First-principles data

compound & space group & case & functional & result \\
\hline
Al$_{2}$Ga$_{2}$N$_{3}$P & Cm, No. 8 & under uniaxial strain of +2% in the [001] direction & DFT-r2SCAN & d$_{max}$ from N to its first coordination shell 2.177 angstrom; average strain perpendicular to the loading direction -0.424 % \\
HfZrN2 & C2/m & +0.5% biaxial strain in the (001) plane & DFT-r2SCAN & d$_{max}$ from N to its first coordination shell 2.334 angstrom; perpendicular strain ε$_{⊥}$ along the (001) normal -0.387 % \\
C10Br8N2 & P21/c & at 1 GPa & r2SCAN+D3(BJ) & d$_{max}$ from N to its first coordination shell 1.174 angstrom; relative volume change -7.714 % \\
C$_{7}$H$_{3}$ClN$_{2}$O$_{2}$ & P-1, No. 2 & 3 GPa & r2SCAN+D3(BJ) & d$_{max}$ from N to its first coordination shell 1.224 angstrom; relative volume change -14.17 % \\
C16H8N2 & P-1 & at 1 GPa & HSE06+D3 & d$_{max}$ from N to its first coordination shell 1.156 angstrom; relative volume change -7.322 % \\
InGa2Sc3N6 & Amm2 & +1% biaxial strain in the (001) plane & DFT-r2SCAN & d$_{max}$ from N to its first coordination shell 2.309 angstrom; perpendicular strain ε$_{⊥}$ along the (001) normal -1.041 % \\
C$_{14}$H$_{14}$N$_{4}$O$_{4}$ & P-1, No. 2 & -1.5% (001) biaxial strain & r2SCAN+D3(BJ) & d$_{max}$ from N to its first coordination shell 1.415 angstrom; perpendicular strain ε$_{⊥}$ along the (001) normal 2.112 % \\
NO$_{2}$YZr & I2$_{1}$2$_{1}$2$_{1}$, No. 24 & 12 GPa & DFT-HSE06 & d$_{max}$ from N to its first coordination shell 2.283 angstrom; relative volume change -5.637 % \\
In4N2PAs & Pmm2 & - & DFT-r2SCAN & d$_{max}$ from N to its first coordination shell 2.249 angstrom \\
C$_{10}$H$_{4}$N$_{2}$S$_{2}$ & P-1, No. 2 & +1% (010) biaxial strain & HSE06+D3 & d$_{max}$ from N to its first coordination shell 1.158 angstrom \\
B$_{3}$Ga$_{2}$N$_{5}$ & Cm, No. 8 & +0.75% (010) biaxial strain & DFT-HSE06 & d$_{max}$ from N to its first coordination shell 1.689 angstrom; perpendicular strain ε$_{⊥}$ along the (010) normal -0.315 % \\
C$_{4}$H$_{5}$N$_{3}$O$_{2}$ & P1, No. 1 & under uniaxial strain of +1.5% in the [100] direction & HSE06+D3 & d$_{max}$ from N to its first coordination shell 1.450 angstrom \\